Simulation summary

SrAu2BiF8 [P-1] was studied in r2SCAN, where its volume equals 16.2 Å3/atom. Within r2SCAN, orthorhombic Cl₃Cs₂Tl [#71] is found to have a m_e* of 0.72 m_e. hexagonal LiO₂Y [#194] was studied in PBEsol, where its m_e* equals 0.49 m_e. trigonal Hg₂Mg₃S₈Zn₃ [#156] was studied in r2SCAN, where its hole effective mass (harmonic mean over directions) equals 0.568 m_e. MgPb3S2SeTe [I4mm] was studied in r2SCAN, where its volume equals 28.2 Å3/atom. CuCoPtPd [Pmmm] was studied in r2SCAN-L, where its computed bandgap equals 0.00 eV. orthorhombic CaClCs₂I₃ [#71] was studied in r2SCAN, where its Debye temperature from elastic constants equals 120.5 K. Within PBEsol, monoclinic As₈Pb₃SiZn₄ [#5] is found to have an enthalpy of formation of -0.02 eV per atom. orthorhombic N₆TaTiZr₄ [#38] (+1% biaxial strain in the (100) plane) was studied in r2SCAN, where its volume equals 11.6 Å3/atom. RbNiO6I [P312] (at 6 GPa) was studied in HSE06 (remark: doubtful: two programs disagree under PBEsol), where its median energy of optical transitions equals 6.967 eV. Within MACE-MPA-0 (machine-learned potential), tetragonal Ca₂Ge₃Pd₄Sc [#115] is found to have an enthalpy of formation of -0.78 eV per atom. Within PBEsol, FeH3 [Pm-3m] is found to have a net magnetization of 0.15 Bohr magnetons per atom.